{"formula": "initially bare Ge(100), with buckled dimers (p(2×2)), after adsorbing 4.7 I per nm²", "case": "reaction HI(g) → I(surface) + 1/2 H2(g), 1.28 nm² cell", "xc": "r²SCAN+rVV10", "remark": "this method missed its lab check on metals", "integral reaction energy at this coverage, averaged from zero coverage [eV]": -1.60}